Sc4Pd4SnPb [No. 83] | GGA-PBEsol | DOS near EF (about ±0.4 eV) 0.515 states/eV per atom | G_Hill 37.47 GPa | isotropic Young's modulus in the Voigt–Reuss–Hill (VRH) scheme 101.0 GPa | Γ-point frequency of the computational cell's topmost phonon branch 239.1 cm-1 | enthalpy of mixing ΔH_mix from the P4/mbm end members Sc2Pd2Sn and Sc2Pd2Pb -0.682 meV per atom | νH 0.347
CaYO4 [No. 8], P_O defect (site 2 of 4), P doping level: 25% | r²SCAN | DOS near EF (about ±0.4 eV) 0.256 states/eV per atom